Calculations on TiCrGe [Pnma] with r²SCAN yield a formation energy from the elements of -0.44 eV/atom. With r²SCAN, we obtain for monoclinic Zn2Ba3O5 [P21/c, monoclinic] a formation energy from the elements of -2.37 eV/atom. Calculations on Nb2OTe2 [C2/m] with r²SCAN+rVV10 yield a formation energy from the elements of -1.14 eV/atom. Calculations on rhombohedral CoFeTi2Si [R3m, rhombohedral] with r²SCAN yield a formation energy from the elements of -0.40 eV/atom. With r²SCAN, we obtain for La3V4O12 [I4/mmm] a formation energy from the elements of -3.16 eV/atom. Calculations on triclinic Cu2SrBa3Se4 [P1, triclinic] (spin-restricted) with r²SCAN yield a formation energy from the elements of -1.85 eV/atom. Calculations on monoclinic BiGa2SrAs [P21/m, monoclinic] with r²SCAN+rVV10 yield a formation energy from the elements of -0.58 eV/atom. With r²SCAN, we obtain for V2Mn2C3 [Cmcm] a formation energy from the elements of -0.24 eV/atom.